Sr2SnTiO6 (Fm-3m), +1.2% uniaxial strain along [110]
functional: rigid-ion Morse (force field)
volume: 12.8 Å³ per atom

Mg2PtAg (P4/mmm, no. 123)
functional: GGA-PBEsol
volume: 16.5 Å³ per atom